First-principles data

Calculations on a neutral Ga-on-Mg antisite in Mg3Y3PdGa2 (space group P31m) (27-atom cell, from the pure elements) with DFT-LDA (remark: doubtful: it includes the strain energy of another functional's geometry) yield a formation enthalpy of -0.52 eV. Calculations on the ReFeP (010) surface (space group Pnma, no. 62) (7.5 Å film) with HSE06 hybrid DFT yield a theoretical band gap E$_{g}$ of 0.00 eV.